SevenNet-0+D3(BJ) (machine-learned potential) gives tetragonal Ba2ZrTiO6 (P4mm, no. 99) a ΔE relative to P4/mmm of -11.65 meV/atom.